Computed values

GaAlB2P4 (No. 6), under biaxial strain of -0.8% in the (100) plane by HSE06 hybrid DFT (remark: without LO-TO splitting) → ω_max(Γ) 749 cm⁻¹
fluorite-type PtGa2 (No. 225) by SevenNet-0 (machine-learned potential) (remark: without LO-TO splitting) → ω_max(Γ) 135 cm⁻¹